DFT results

PET-OMat-S (machine-learned potential) run on cubic ScTiAl4 [F-43m, #216] finished: bulk modulus = 99 GPa
PBEsol+D3(BJ) run on orthorhombic HgO, (001)-plane biaxial strain: +1% (remark: doubtful: it relaxed to a cell whose proportions differ from the given one's by over 8%) finished: E(ε) − E(0) = 0.870 meV per atom, direction-averaged in-plane stress σip (positive for tension) = 0.973 GPa
LDA (VWN) run on Ru3Ir2Ag [P3m1] finished: DOS within ~0.2 eV of EF = 0.974 states/eV per atom
r²SCAN run on trigonal SnGe2 [P-3m1, #164] finished: E_form = 0.0 eV atom⁻¹